DFT results

| Crystal | Symmetry | Functional | Result |
|---|---|---|---|
| Sr₂Ca₃Bi₄ (302̄) surface | No. 14 | r2SCAN+rVV10 | surface energy 0.7 J/m2 |
| antiperovskite Ca₃BiN | - | DD-r2SCANH with spin-orbit coupling | excess of the least direct gap over the band gap by DD-r2SCANH 0.00 eV |